Calculations on As at the Si position in Pt₅AgSi (space group P4/mmm) (1-in-4 replacement) with optB86b-vdW (remark: doubtful: it includes the strain energy of another functional's geometry) yield a substitution energy of 1.5 eV.

With PBEsol, we obtain for the (10-10) surface of LaRuZn (space group P-62m) (12.0 Å film) a work function of 2.9 eV.

With rev-vdW-DF2, we obtain for the (110) surface of Ti2Pt2GaSb (space group I-42d) (10.7 Å film) a work function of 4.4 eV.

With r²SCAN-L, we obtain for the (010) surface of BaMgF₄ (barium magnesium fluoride) (space group Cmcm) (thickness t = 7.2 Å) an ionization energy of 8.1 eV.

Calculations on the (110) surface of Y₄ScAu₅ (space group P4/mmm) (thickness t = 9.9 Å) with r2SCAN yield a surface energy of 1.1 J/m2.

With PBEsol, we obtain for the (100) surface of Fe₅Co₄Ge (space group C2/m) (thickness t = 23.0 Å) a net magnetic moment of 1.9 μB/atom.

With HSE06, we obtain for Hg substituting for Au (next to 2 Au and 4 Pt) in Ba2Pt5Au5 (space group Pmmm) (20% Hg) a density of states within about 0.4 eV of the Fermi level of 0.270 states/eV per atom.

Calculations on the neutral Li self-interstitial in Li₂MgRuO₄ (space group P2/m) (periodic cell with 32 atoms) with HSE12s (remark: doubtful) yield a calculated widest gap near the Fermi level of 1.847 eV.